According to r²SCAN+rVV10, HNMe2 adsorbed on hydroxylated monoclinic ZrO2(001), with 7.5 bridging OH per nm² (coverage 0.93 per nm², intact) (remark: not checked against measurements) has a ΔE_ads (negative means binding) of -1.14 eV.

At the r²SCAN + one-dimensional multiphonon theory with HSE06 coupling level, the N_{As}–V_{As} pair in ZB gallium arsenide (μ_tot(q = +1) = 0 μB, μ_tot(q = 0) = 1 μB) (remark: one charge is never the lowest (negative U); the carrier changes its orbital on the way; from an extrapolated curve; such values missed their lab check badly, and real capture can be far faster) shows an electron capture cross section by direct multiphonon emission at room temperature for the defect in charge state +1 of 2.3e-13 cm².

At the r2SCAN level, Ag solute at the Σ5(310)[001] STGB in bcc W (1 solute atom per 0.79 nm²) (remark: this method missed its lab check) shows an energy change on moving the solute from a substitutional site in bulk W to the most stable segregation site of -0.87 eV.

According to r2SCAN, an N vacancy near the heterointerface of Al0.25Ga0.75N grown pseudomorphically on GaN(0001) (3.5 Å into the Al0.25Ga0.75N from interface 1, the Ga face, (0001), of GaN against Al0.25Ga0.75N, total charge +2, reaction: H in the N vacancy → the vacancy + H on a nearby anion) (remark: one path at one site in one model; only H's modes are counted; not checked against measurements) has a ΔZPE of the forward barrier for H of 0.004 eV, a ΔZPE of the forward barrier for D of 0.003 eV, a zero-point energy correction to the reverse barrier for hydrogen of -0.163 eV, a ZPE correction to the reverse activation energy (D) of -0.115 eV, a zero-point energy of the products minus that of the reactants, with hydrogen of 0.167 eV and a zero-point energy contribution to ΔE of reaction, with deuterium of 0.118 eV.

According to HSE06 ΔSCF on r²SCAN+rVV10 geometries, a C atom (bonded to 3 H and C; one of 3 alike) of intact adsorbed dicobalt hexacarbonyl tert-butylacetylene on clean Ge(100)-p(2×2) surface with asymmetric dimers (coverage = 0.78/nm2) (remark: its lab check passed, but had no case like this; partly dissociated, with a bond stretched by over 18%) has a BE(C 1s) relative to E_vac of the surface prior to adsorption (single-line experimental calibration) of 288.84 eV.

At the PBEsol ΔSCF on r²SCAN+rVV10 geometries level, a Br atom (bonded to Ti of the surface; accepting an H bond from O) of reacted HBr (split into Br (on Ti) and H (on O)) on chlorinated rutile TiO2(110), with 2.6 terminal Cl and 2.6 bridging Cl per nm² (coverage = 0.87/nm2) (remark: not checked against measurements; other products may be lower) shows a ΔBE(Br 3d5/2) vs. Br bonded to H in HBr(g) of -2.97 eV.

According to RPBE, B diffusion along the (21-31) twin boundary in hcp Ru (remark: the same calculation in r2SCAN missed its lab check) has a B_i migration barrier, [-12-1-3] direction of 0.96 eV and a migration barrier of the interstitial B (in the plane, perpendicular to [-12-1-3]) of 2.12 eV.

According to r²SCAN-D4/SMD//B3LYP-D4 with no outer waters and a literature proton hydration energy, the addition of H2O to aqueous [Mn(C6H6O7)(H2O)3] with loss of H⁺ to form [Mn(C6H5O7)(H2O)4]⁻ (ligand, in any protonation state: citrate) (remark: the same calculation in ωB97M-V/SMD missed its lab check; the method's mean absolute error on like measurements is 4.0 log units) has a pKa (25 °C) of 8.3.

According to r2SCAN, the point defect N_{O} in ferroelectric orthorhombic hafnium oxide (charge +3, at a 3-fold site of O, C1 symmetry, local vibrational mode: the 2nd highest of 2, an asymmetric O-N-Hf stretch) (remark: may lie within the host's longitudinal optical band) has a mode kinetic energy fraction on the defect N of 0.63 and a fraction of the mode's kinetic energy on one O atom 1.46 Å from the defect N atom of 0.27.

According to HISS, the C_{O}–Cu_{i} pair in α-quartz silica (P3221) (μ_tot(q = +2) = 1 μB, μ_tot(q = +1) = 2 μB) (remark: may be a broken-symmetry spin state; the spin is unsure; such values missed their lab check) has an E(q = +2, Req of q = +1) − E(q = +2, Req of q = +2) of 1.23 eV and an E(q = +1, Req of q = +2) − E(q = +1, Req of q = +1) of 1.18 eV.

At the r²SCAN+rVV10 level, an isolated Al adatom on Au(111) under 3% biaxial compressive strain shows an energy change when the adatom swaps with a surface atom of -0.327 eV.

At the optB88-vdW//rev-vdW-DF2 level, the surface step AlH(CH3)2Cl* + Cu* → Al(CH3)2Cl* + CuH* on the Al/Cu-terminated (101) surface of θ-CuAl2 (remark: this method puts whole depositions too far uphill; a bond is so stretched that an adsorbate may be little more than its pieces) shows a ΔE of reaction with adsorbates at infinite separation of -0.05 eV.

According to r²SCAN+rVV10, the band of the skeletal bend at Sn bonded to six O (mixed with the Hf-O stretch of O bonded to Hf and three Sn; skeletal bend at Hf bonded to three Cl and three O; one mode per cell) at the reacting site after the step HfCl4 → HfCl3* + Cl* on pristine rutile SnO2(110) surface (1.3 nm² supercell) (remark: the product may have lower forms; less sure, as it couples to atoms that were held) has a proportion of the band due to the named motion of 33 %.

At the harmonic transition-state theory on RPBE//rev-vdW-DF2 level, the MoSi2(112) surface reaction MoBr4* → MoBr3* + Br* (tetragonal structure, Si-terminated slab, 16.9 at./nm² of preadsorbed Si) (1.24 nm² surface supercell) (remark: the surface itself rearranges; the layer rearranges into a lower form than its reference; an adsorbed state may be short-lived; the layer has a lower arrangement that the search missed; the saddle has no imaginary mode on a rigid slab; counts from the reactant's rearranged layer; may be too fast, as any rise to the separated fragments isn't counted) shows a log10(kf/s⁻¹) at 200 °C of 12.3, a log10(kf/s⁻¹) at 300 °C of 12.4 and a log10(kf/s⁻¹) at 400 °C of 12.4.

According to HSE06 on r²SCAN geometries, an O atom (bonded to 3 Ga; 1.60 Å from the defect) at interstitial H (charge +1; as a hydroxyl; nearest metals Ga at 2.3 Å, Ga at 2.4 Å, Ga at 2.7 Å, Ga at 3.0 Å and Ga at 3.0 Å) in amorphous indium gallium zinc oxide with an atomic ratio of In:Ga:Zn = 1:4:1 (remark: such values missed their lab check; a learned potential made the glass) has a ¹⁷O QCC (C_Q) of 3.47 MHz.

According to r2SCAN, a Ga atom (bonded to 4 O; 3.98 Å from the defect) at an O vacancy holding one H (charge -1; as H on metal; the missing O was bonded to 1 In and 2 Ga; nearest metals Ga at 1.6 Å, In at 1.7 Å, Ga at 2.2 Å, Ga at 3.3 Å and In at 3.4 Å) in amorphous In-Ga-O with In:Ga = 1:5 (remark: such values missed their lab check; a learned potential made the glass; metals trap two of the electrons, and in HSE06 such forms are almost never as stable as charge +1; includes a lasting rearrangement of the glass) has a ⁷¹Ga C_Q of -16.3 MHz and a ηQ of 0.76.

At the HSE06 level, a regular Si atom (as a self-trapping site) near the interface of SiO2 on Si(001) (model 2) (d = 2.2 Å from interface 2 into a-SiO2, local coordination 4 × O) (remark: one site in one model) shows a net spin magnetic moment in charge state 0 of 0.00 Bohr magnetons.

According to r2SCAN, an O atom (bonded to 3 Zn at 1.90 to 1.96 Å) in amorphous In-Zn-O with In:Zn = 1:3 (quenched, defect-free, sample ID 6) (remark: such values missed their lab check; a learned potential made the glass) has a ¹⁷O QCC (C_Q) of -1.91 MHz and a ηQ of 0.69.

According to rev-vdW-DF2, the reaction Ni(iPr-amd)2* → Ni(CH3CH(CH3)NC(CH3)NC(CH3)CH3)(iPr-amd)* + H* on Al/Ni-terminated NiAl(110) precovered with 0.6 iPr-amd per nm² (1.64 nm² cell, iPr-amd: N,N'-diisopropylacetamidinate) has a ν‡ (magnitude of the imaginary frequency, fixed slab) of 964 cm⁻¹ and a net Bader charge of the adsorbate at the transition state of -1.44 e.

At the HSE06 level, O vacancy with added H near the amorphous Al2O3/amorphous In3GaZn2O8 interface (d_int = 1.3 Å (in a-Al2O3, from interface #1)) (remark: one site in one model; the defect moves or rebonds away from this site; a lower state of another sort isn't counted; a lower structure may be missing; the passivant doesn't stay bonded at the defect; binding against interstitial H probably comes from the glass's unlike sites, not an attraction; includes a wider rearrangement of the stack; not checked against measurements) shows an Eb(H) referenced to H interstitial 5.8 Å inside a-Al2O3, bound > 0, EF = midgap of a-In3GaZn2O8 of 0.67 eV.

According to r²SCAN + transition-state theory with a kT/h prefactor, a regular Si-O bond near the interface of HfO2/nitrided SiO2 on Si(001) (1.4 Å into the amorphous SiO2 from interface 2, the first interface of SiO2 with HfO2, total charge 0, reaction: Si-O + H2 → Si-H + H-O) (remark: one path at one site in one model; an end point may not be fully relaxed; not checked against measurements) has a log10 of the ZPE-corrected reverse rate constant in s⁻¹ at 125 °C of 7.6 and a log10 of the ZPE-corrected reverse rate constant in s⁻¹ at 400 °C of 10.0.

At the ωB97M-V/C-PCM//B3LYP-D4 with no outer waters level, the displacement of 2 H2O from aqueous [Fe(C2O4)(H2O)4] by C2O4²⁻ to form [Fe(C2O4)2(H2O)2]²⁻ (ligand, in any protonation state: oxalate) (remark: the same calculation in ωB97M-V/SMD missed its lab check) shows a log10 of the association constant at 25 °C of 14.4.

At the r²SCAN+rVV10//rev-vdW-DF2 level, the decomposition of chemisorbed or physisorbed Al(CH3)F2 to surface-bound Al(CH3)F and F on Al/Ru-terminated RuAl(110) (remark: this method puts whole depositions too far uphill; the slab's lower magnetic state isn't used) shows a ΔE of reaction with adsorbates at infinite separation of 0.61 eV.

According to HSE06, the point defect W_{In} in Al3InP4 (P-43m) (ordered phase of the alloy) has a shortest W–P separation, defect charge +2 of 2.34 Å, a displacement of W from the lattice site in charge state +2 of 0.03 Å, a shortest W–P separation, defect charge +1 of 2.37 Å, a displacement of W from the lattice site in charge state +1 of 0.02 Å, a shortest W–P separation, defect charge 0 of 2.37 Å and a displacement of W from the lattice site in charge state 0 of 0.02 Å.